Calculated properties

V3CSb in Cmcm | r2SCAN | electrons per atom (filled shells, Sb 5p): 3.6 | band centre from the Fermi level (filled shells, Sb 5p): -4.36 eV
Sr2Pd4AgSn3 in P-4m2 | r2SCAN | electrons per atom (filled shells, Sn 5p): 3.0 | band centre from the Fermi level (filled shells, Sn 5p): -2.68 eV